Calculated properties

ZrSi2, (110)-cut slab, about 7 Å thick, with Hf for the outermost Zr by PBEsol → work function 3.30 eV
NiCuAl (100) surface (Imm2, orthorhombic), 5.5 Å film by PBE → work function 4.33 eV
PtPdNi2 (110) surface (Pmmm, orthorhombic), 8.7 Å film by r2SCAN → work function 4.85 eV
CoNiCu (100) surface (C2/m, monoclinic), 6.1 Å film by PBE → work function 5.15 eV
Ni2GeSi (P21/m), (010) surface, 5.1 Å film by PBEsol → work function 4.38 eV
ordered Sc0.6Al0.4N (100) surface (C2/m, monoclinic), 4.4 Å film by PBE → work function 3.06 eV
MoSi2-type Ti2Pd (100) surface, 4.6 Å film by AM05 → work function 3.20 eV
Si3C2Ge (P3m1), (11-20) surface, 9.8 Å film by PBEsol → work function 4.53 eV